- Ba2Pt8As [Cm], K incorporated on the Ba sublattice, 1 out of 6: DFT-PBEsol substitution energy E_sub 2.5 eV
- CaLaNiCu (110) surface [Amm2], film 8.5 angstroms in thickness: DFT-PBEsol computed band-gap energy 0.0 eV
- Ga2Al4As5Sb [R3], Ge incorporated on the Al sublattice (next to 4 As), 1 out of 16: DFT-r2SCAN unit-cell edge length a 7.048 Å, unit-cell parameter c 20.07 Å, mean distance between the dopant and its 4 nearest neighbours 2.568 Å, relative change in volume per atom 0.594 %
- Mo2CuAl9 [P312]: DFT-PBEsol electronic density of states near the Fermi level (within about 0.4 eV) 0.487 states/eV per atom
- Ga3TeSeS [Cm]: rVV10 minimum optical phonon frequency ω_min at the Γ point (imaginary modes negative) 47.70 1/cm
- Fe2Co2Ni (11-20) surface [R3m], film 7.4 angstroms in thickness: DFT-r2SCAN specific surface energy 2.4 J m⁻²
- V4C2PS [P-6m2], neutral S on the C site, supercell of 32 atoms: DFT (LDA) electronic density of states near the Fermi level (within about 0.4 eV) 0.657 states/eV per atom
- ordered CuIn0.5Al0.5S1.5Se0.5 [P1], Mn incorporated on the Cu sublattice (site 1 of 2), 1 out of 8: DFT-r2SCAN unit-cell edge length a 5.491 Å, b 5.516 Å, unit-cell parameter c 6.722 Å, mean distance between the dopant and its 4 nearest neighbours 2.436 Å, relative change in volume per atom 1.894 %
- ordered Hg0.25Zn0.75Te (010) surface [Cm], film 4.4 angstroms in thickness: BEEF-vdW (remark: doubtful: it includes the strain energy of another functional's geometry) specific surface energy 0.2 J m⁻²
- SnSi7C2Ge6 [Imm2], neutral Sn-on-Si antisite (next to 2 C and 2 Ge), 32-atom cell: BEEF-vdW electronic density of states near the Fermi level (within about 0.4 eV) 0.198 states/eV per atom
- BaSbO2Cl (100) surface [Cmcm], film 8.7 angstroms in thickness: DFT-HSE06 computed band-gap energy 2.7 eV
- Mg2HgS3 [Fdd2], In incorporated on the Hg sublattice, 1 out of 4: DFT-r2SCAN substitution energy E_sub 0.0 eV